Calculated properties

At the r2SCAN+rVV10 level, the band of the bend of CH bonded to two C and Hf (mixed with the C-C stretch of CH bonded to two C and Hf; O-C stretch of CH3 bonded to O; the 2nd highest in wavenumber of 5 such; 6 modes per cell) at the reacting site after the step O-H* + Hf(MeCp)2Me(OMe) → O-Hf(MeCp)2(OMe)* + CH4 on low-cristobalite SiO2(101) (single-silanol coverage: 4.9 nm⁻²) (cell area 1.6 nm²) (remark: the product may have lower forms) shows a participation of the named motion in the band of 51 %.

At the r2SCAN+rVV10 level, the band of the skeletal bend at C bonded to three C and Hf (mixed with the skeletal bend at CH bonded to two C and Hf; one mode per cell) at the reacting site after the step O-H* + Hf(MeCp)2Me(OMe) → O-Hf(MeCp)2(OMe)* + CH4 on hydroxylated α-Al2O3(0001) surface with 15.3 bridging OH groups per nm² (cell area 1.4 nm²) (remark: the product may have lower forms) shows a participation of the named motion in the band of 53 %.